DFT results

r2SCAN predicts that Ba$_4$SeTe$_3$ in #65 (remark: doubtful) has an effective mass of electrons of 0.39 m₀.
r2SCAN gives Ca2ThTe4 in Cmmm (remark: doubtful) an effective mass of electrons of 0.53 m₀.